Simulation summary

CoNi3Cu2 in P3m1, -1.2% uniaxial deformation along [11-20] by GGA-PBEsol => net magnetization 0.5 μB per atom
C10H12N2O8S2 in P-1 by r2SCAN+rVV10 => calculated VBM–CBM gap 3.9 eV